(101) surface of α-cristobalite SiO2 with 4.9 Q³ silanols/nm², band of the Hf-O stretch of OH bonded to Hf (mixed with the bend of OH bonded to Hf; one mode per cell) at the reacting site before the step O-HfCl(OH)2* + H2O → O-Hf(OH)3* + HCl (earlier: HfCl4 binds at O-H and loses Cl as HCl, then H2O replaces the grafted group's Cl with OH, releasing HCl (twice)), 1.6 nm² cell by GGA-PBEsol (remark: not checked against measurements; rough, from few k-points) -> integrated IR absorption intensity per cell, summed over both in-plane polarisations 56 km/mol